Simulation summary

gaseous Se(SH), name: (sulfanyl)selenium | PBE0-D3(BJ)//ωB97X-D3(BJ) (remark: not checked against measurements; a ground state's spin is unsure) | adiabatic ionization potential 9.06 eV
β-Si3N4(0001) with 6.0 NH2 and 6.0 NH per nm², C atom (in C5HF6O2, which has no bond to the surface; bonded to H and 2 C) of reacted hexafluoroacetylacetone (enol) (split into C5HF6O2 (with no bond to the surface) and H (on N)), coverage 0.67 per nm² | HSE06 ΔSCF on r²SCAN+rVV10 geometries (remark: its lab check passed, but had no case like this; other products may be lower) | C 1s core-level binding energy (CLBE, from the surface's pre-adsorption vacuum level, aligned to one measured peak) 288.20 eV